{"compound": "CdZnO2", "space_group": "P3m1", "system": "Sn substituting for Cd (site 2 of 3), 11.1% Sn", "method": "DFT (PBEsol)", "remark": "doubtful", "net μ_spin per cell [μ_B]": 0.160, "maximum spin magnetic moment on a single atom [μ_B]": 0.030}
{"compound": "trigonal In2AlN3 (indium aluminum nitride)", "space_group": "P3m1", "system": "neutral In vacancy (site 3 of 4), supercell of 36 atoms", "method": "DFT (PBEsol)", "remark": "doubtful: the moment doesn't fit the electron count, so bands are partly filled on this k-mesh", "net μ_spin per cell [μ_B]": 2.752, "maximum spin magnetic moment on a single atom [μ_B]": 0.524}
{"compound": "hexagonal TiSiC2", "space_group": "P63mc", "system": "Bi-for-Ti substitution, 25% Bi doping", "method": "TASK", "net μ_spin per cell [μ_B]": 1, "maximum spin magnetic moment on a single atom [μ_B]": 0.274}
{"compound": "Hf2ZrTiO8", "space_group": "Pm", "system": "Cl substituting for O (site 1 of 8), 1 in 16", "method": "DFT-LDA", "net μ_spin per cell [μ_B]": 1, "maximum spin magnetic moment on a single atom [μ_B]": 0.107}
{"compound": "orthorhombic FeSbO4", "space_group": "Cmmm", "system": "Cl-for-O substitution (next to 1 Fe and 2 Sb), 1 out of 16", "method": "DFT (PBEsol)", "remark": "doubtful", "net μ_spin per cell [μ_B]": 0.038, "maximum spin magnetic moment on a single atom [μ_B]": 3.640}
{"compound": "Bi3SbSe3Te3", "space_group": "P1", "system": "Ti substituting for Bi (site 1 of 3), 1 in 9", "method": "r²SCAN+rVV10", "net μ_spin per cell [μ_B]": 1, "maximum spin magnetic moment on a single atom [μ_B]": 0.835}
{"compound": "monoclinic Ca2Ti2MnO8 (calcium titanium manganese oxide)", "space_group": "C2/m", "system": "neutral H in an interstitial position, supercell of 26 atoms", "method": "DFT (r2SCAN)", "net μ_spin per cell [μ_B]": 7, "maximum spin magnetic moment on a single atom [μ_B]": 2.940}
{"compound": "vacancy-ordered double perovskite Cs2HfCl6", "system": "S-for-Cl substitution, 1 out of 24", "method": "DFT (PBE)", "net μ_spin per cell [μ_B]": 1, "maximum spin magnetic moment on a single atom [μ_B]": 0.476}
{"compound": "orthorhombic MgCoGeO4", "space_group": "Imma", "system": "Ga-for-Ge substitution, 1 out of 4", "method": "PBEsol+U", "remark": "doubtful", "net μ_spin per cell [μ_B]": 0.000, "maximum spin magnetic moment on a single atom [μ_B]": 2.803}
{"compound": "NaCl-type NaI", "system": "neutral interstitial I, supercell of 32 atoms", "method": "optB86b-vdW", "net μ_spin per cell [μ_B]": 1, "maximum spin magnetic moment on a single atom [μ_B]": 0.271}
{"compound": "trigonal ordered MgS0.25Te0.75", "space_group": "P3m1", "system": "As-for-Te substitution (site 3 of 3), 1 out of 12", "method": "DFT (PBE)", "remark": "doubtful: the moment doesn't fit the electron count, so bands are partly filled on this k-mesh", "net μ_spin per cell [μ_B]": 0.772, "maximum spin magnetic moment on a single atom [μ_B]": 0.205}
{"compound": "willemite-II Si3N4", "system": "neutral interstitial N, supercell of 28 atoms", "method": "DFT (r2SCAN)", "net μ_spin per cell [μ_B]": 1, "maximum spin magnetic moment on a single atom [μ_B]": 0.249}
{"compound": "BC8", "system": "nanosheet, two widely spaced dopants", "method": "DFT (PBE)", "remark": "doubtful", "net μ_spin per cell [μ_B]": 0.220, "maximum spin magnetic moment on a single atom [μ_B]": 0.016, "defect–defect interaction energy (negative if attractive) [eV]": 0.283}
{"compound": "trigonal YGaAl2N4 (yttrium gallium aluminum nitride)", "space_group": "P3m1", "system": "neutral N vacancy (next to 3 Al and 1 Ga), supercell of 32 atoms", "method": "DFT (PBE)", "remark": "doubtful", "net μ_spin per cell [μ_B]": 0.498, "maximum spin magnetic moment on a single atom [μ_B]": 0.045}
{"compound": "GaAlN2", "space_group": "P3m1", "system": "neutral Ga interstitial, 36-atom cell", "method": "DFT-LDA", "remark": "doubtful", "net μ_spin per cell [μ_B]": 0.481, "maximum spin magnetic moment on a single atom [μ_B]": 0.234}
{"compound": "hexagonal Mg2Pd3O8 (magnesium palladium oxide)", "space_group": "P63mc", "system": "Au-for-Pd substitution, 1 out of 6", "method": "optB88-vdW", "remark": "doubtful: the moment doesn't fit the electron count, so bands are partly filled on this k-mesh", "net μ_spin per cell [μ_B]": 0.878, "maximum spin magnetic moment on a single atom [μ_B]": 0.267}